Calculated properties

Within r2SCAN+rVV10, Na5AgI6 (C2/m) is found to have an Ag-site Vzz of -0.47 ×10²¹ V/m² and an asymmetry parameter of the electric field gradient at Ag of 0.17. Within r²SCAN, MnAuZn3 (Cmcm) is found to have a Mn-site Vzz of 3.27 ×10²¹ V/m², an asymmetry parameter of the electric field gradient at Mn of 0.09, a magnitude of the Mn quadrupole coupling constant of 26.1 MHz and a highest pure quadrupole resonance frequency of manganese of 7.81 MHz. AgBiS2 (I41/amd) was studied in r²SCAN, where its S-site Vzz equals 5.59 ×10²¹ V/m², its asymmetry parameter of the electric field gradient at S equals 0.66, its magnitude of the S quadrupole coupling constant equals 9.39 MHz and its highest pure quadrupole resonance frequency of sulfur equals 5.02 MHz. CaLaRh2As2 (Imm2) was studied in r²SCAN, where its Ca-site Vzz equals -0.52 ×10²¹ V/m², its asymmetry parameter of the electric field gradient at Ca equals 0.03, its magnitude of the Ca quadrupole coupling constant equals 0.513 MHz, its highest pure quadrupole resonance frequency of calcium equals 0.110 MHz, its La-site Vzz equals 2.51 ×10²¹ V/m² and its asymmetry parameter of the electric field gradient at La equals 0.09. Within r2SCAN+U, Cu3Mo4O12 (R-3) is found to have a Cu-site Vzz of -4.82 ×10²¹ V/m², an asymmetry parameter of the electric field gradient at Cu of 0.12, a magnitude of the Cu quadrupole coupling constant of 25.6 MHz and a highest pure quadrupole resonance frequency of copper of 12.8 MHz. Within r²SCAN, Dy2Tc2O7 (Fd-3m) is found to have a Tc-site Vzz of 8.53 ×10²¹ V/m², an asymmetry parameter of the electric field gradient at Tc of 0.06, a magnitude of the Tc quadrupole coupling constant of 26.6 MHz and a highest pure quadrupole resonance frequency of technetium of 4.44 MHz. Within r²SCAN, BaPdZn3 (Cmcm) is found to have a Ba-site Vzz of -11.6 ×10²¹ V/m², an asymmetry parameter of the electric field gradient at Ba of 0.18, a magnitude of the Ba quadrupole coupling constant of 66.1 MHz, a highest pure quadrupole resonance frequency of barium of 33.2 MHz, a Pd-site Vzz of -8.99 ×10²¹ V/m² and an asymmetry parameter of the electric field gradient at Pd of 0.33. SrAgBeF5 (Cmcm) was studied in r²SCAN, where its Be-site Vzz equals 0.077 ×10²¹ V/m², its asymmetry parameter of the electric field gradient at Be equals 0.17, its magnitude of the Be quadrupole coupling constant equals 0.098 MHz and its highest pure quadrupole resonance frequency of beryllium equals 0.049 MHz.